According to r2SCAN+U+rVV10, NaCu2TeCl8 in P-1 has an absolute value of the spin moment μ_S at the Cu site (SOC included) of 0.32 μB and a net spin magnetic moment including spin–orbit interaction of 0.99 μB per formula unit.
According to DFT (r2SCAN), Y2SbO2 in I4/mmm has a Fermi-level density of states g(E_F) in the presence of SOC of 0.13 per eV per atom.
At the DFT (r2SCAN) level, V6CoIr in Pm-3 shows a Fermi-level density of states g(E_F) in the presence of SOC of 0.57 per eV per atom and a cohesive energy including spin-orbit coupling of 5.20 eV atom⁻¹.
At the DFT (r2SCAN) level, Rh2GaAl in Pmma shows an average interband ε₂ between 800 and 2500 nm of 19.
According to DFT (r2SCAN), Ta4WMo3 in Pmmm has a C11 of 385 GPa, a C12 of 172 GPa, a C13 of 172 GPa, a C22 of 344 GPa, a C23 of 216 GPa and a C33 of 345 GPa.
According to DFT (r2SCAN), SrY3S4 in Cmmm has an electron occupation of the 4d subshell per yttrium atom of 2.2, an electron occupation of the 3p subshell per sulfur atom of 4.8 and a barycentre of the filled part of the S 3p band referenced to the Fermi energy of -5.29 eV.
At the r2SCAN+rVV10 level, C28H18N4O2 in P-1 shows a conduction-band effective mass of 1.70 m0.
At the r2SCAN+rVV10 level, LiBaLaCl6 in P-31c shows a mean atoms-in-molecules (AIM) charge on Li of 0.92 e, a mean atoms-in-molecules (AIM) charge on Ba of 1.65 e, a mean atoms-in-molecules (AIM) charge on La of 2.13 e and a mean atoms-in-molecules (AIM) charge on Cl of -0.78 e.